DFT results

Within r2SCAN, RhBaBN (P4/nmm) is found to have an interband part of Im ε(ω) at a photon energy of 0.5 eV of 6.1, an interband part of Im ε(ω) at a photon energy of 0.75 eV of 12, an interband part of Im ε(ω) at a photon energy of 1 eV of 8.1, an interband part of Im ε(ω) at a photon energy of 1.25 eV of 5.3, an interband part of Im ε(ω) at a photon energy of 1.5 eV of 7.0 and an interband part of Im ε(ω) at a photon energy of 2 eV of 7.3. Ru2CaB2 (I4/mmm) was studied in r2SCAN, where its interband part of Im ε(ω) at a photon energy of 0.5 eV equals 28, its interband part of Im ε(ω) at a photon energy of 0.75 eV equals 15, its interband part of Im ε(ω) at a photon energy of 1 eV equals 9.9, its interband part of Im ε(ω) at a photon energy of 1.25 eV equals 8.4, its interband part of Im ε(ω) at a photon energy of 1.5 eV equals 7.6 and its interband part of Im ε(ω) at a photon energy of 2 eV equals 9.8. Within r2SCAN+rVV10, LaCa4Se5 (I4/mmm) is found to have an interband part of Im ε(ω) at a photon energy of 0.5 eV of 0.08, an interband part of Im ε(ω) at a photon energy of 0.75 eV of 6.7, an interband part of Im ε(ω) at a photon energy of 1 eV of 4.1, an interband part of Im ε(ω) at a photon energy of 1.25 eV of 1.3, an interband part of Im ε(ω) at a photon energy of 1.5 eV of 0.92 and an interband part of Im ε(ω) at a photon energy of 2 eV of 0.89. Within r2SCAN, AuCu3-type Pd3Pu is found to have an interband part of Im ε(ω) at a photon energy of 0.5 eV of 12, an interband part of Im ε(ω) at a photon energy of 0.75 eV of 7.3, an interband part of Im ε(ω) at a photon energy of 1 eV of 9.3, an interband part of Im ε(ω) at a photon energy of 1.25 eV of 6.8, an interband part of Im ε(ω) at a photon energy of 1.5 eV of 4.6 and an interband part of Im ε(ω) at a photon energy of 2 eV of 10. Pt2Ge (Pnma) was studied in r2SCAN, where its interband part of Im ε(ω) at a photon energy of 3 eV equals 14 and its interband part of Im ε(ω) at a photon energy of 5 eV equals 10. Ag4Mg6Y (P-6m2) was studied in r2SCAN, where its interband part of Im ε(ω) at a photon energy of 3 eV equals 8.6 and its interband part of Im ε(ω) at a photon energy of 5 eV equals 2.3. D019 Fe3Sn (P63/mmc) was studied in r2SCAN, where its interband part of Im ε(ω) at a photon energy of 0.5 eV equals 65, its interband part of Im ε(ω) at a photon energy of 0.75 eV equals 41, its interband part of Im ε(ω) at a photon energy of 1 eV equals 25, its interband part of Im ε(ω) at a photon energy of 1.25 eV equals 18, its interband part of Im ε(ω) at a photon energy of 1.5 eV equals 16 and its interband part of Im ε(ω) at a photon energy of 2 eV equals 17. Rh12TaSc3 (P4/mmm) was studied in r2SCAN, where its interband part of Im ε(ω) at a photon energy of 0.5 eV equals 51, its interband part of Im ε(ω) at a photon energy of 0.75 eV equals 45, its interband part of Im ε(ω) at a photon energy of 1 eV equals 70, its interband part of Im ε(ω) at a photon energy of 1.25 eV equals 67, its interband part of Im ε(ω) at a photon energy of 1.5 eV equals 47 and its interband part of Im ε(ω) at a photon energy of 2 eV equals 22. Within r2SCAN, Al2Pt3Ti (P-3m1) is found to have an interband part of Im ε(ω) at a photon energy of 3 eV of 9.1 and an interband part of Im ε(ω) at a photon energy of 5 eV of 9.7. Within r2SCAN, ordered Mg0.5Zn0.5Pt (P4/mmm) is found to have an interband part of Im ε(ω) at a photon energy of 0.5 eV of 7.9, an interband part of Im ε(ω) at a photon energy of 0.75 eV of 11, an interband part of Im ε(ω) at a photon energy of 1 eV of 15, an interband part of Im ε(ω) at a photon energy of 1.25 eV of 17, an interband part of Im ε(ω) at a photon energy of 1.5 eV of 19 and an interband part of Im ε(ω) at a photon energy of 2 eV of 15. Al3Cu2Ba (Cmcm) was studied in r2SCAN, where its interband part of Im ε(ω) at a photon energy of 0.5 eV equals 38, its interband part of Im ε(ω) at a photon energy of 0.75 eV equals 22, its interband part of Im ε(ω) at a photon energy of 1 eV equals 27, its interband part of Im ε(ω) at a photon energy of 1.25 eV equals 35, its interband part of Im ε(ω) at a photon energy of 1.5 eV equals 33 and its interband part of Im ε(ω) at a photon energy of 2 eV equals 26. AlGa2AgY (I-4m2) was studied in r2SCAN, where its interband part of Im ε(ω) at a photon energy of 0.5 eV equals 17, its interband part of Im ε(ω) at a photon energy of 0.75 eV equals 42, its interband part of Im ε(ω) at a photon energy of 1 eV equals 34, its interband part of Im ε(ω) at a photon energy of 1.25 eV equals 25, its interband part of Im ε(ω) at a photon energy of 1.5 eV equals 25 and its interband part of Im ε(ω) at a photon energy of 2 eV equals 21. Sc2CoIr3Si4 (P-4m2) was studied in r2SCAN, where its interband part of Im ε(ω) at a photon energy of 0.5 eV equals 63, its interband part of Im ε(ω) at a photon energy of 0.75 eV equals 58, its interband part of Im ε(ω) at a photon energy of 1 eV equals 33, its interband part of Im ε(ω) at a photon energy of 1.25 eV equals 34, its interband part of Im ε(ω) at a photon energy of 1.5 eV equals 22 and its interband part of Im ε(ω) at a photon energy of 2 eV equals 15. Within r2SCAN, AgPdIrLa2 (P4/nmm) is found to have an interband part of Im ε(ω) at a photon energy of 3 eV of 15 and an interband part of Im ε(ω) at a photon energy of 5 eV of 8.0. Within r2SCAN, Ga2V3TiC2 (P3m1) is found to have an interband part of Im ε(ω) at a photon energy of 0.5 eV of 48, an interband part of Im ε(ω) at a photon energy of 0.75 eV of 32, an interband part of Im ε(ω) at a photon energy of 1 eV of 29, an interband part of Im ε(ω) at a photon energy of 1.25 eV of 25, an interband part of Im ε(ω) at a photon energy of 1.5 eV of 21 and an interband part of Im ε(ω) at a photon energy of 2 eV of 19. ScLa3Te4 (Cmmm) was studied in r2SCAN+rVV10, where its interband part of Im ε(ω) at a photon energy of 0.5 eV equals 11, its interband part of Im ε(ω) at a photon energy of 0.75 eV equals 4.5, its interband part of Im ε(ω) at a photon energy of 1 eV equals 3.7, its interband part of Im ε(ω) at a photon energy of 1.25 eV equals 3.2, its interband part of Im ε(ω) at a photon energy of 1.5 eV equals 2.7 and its interband part of Im ε(ω) at a photon energy of 2 eV equals 3.2.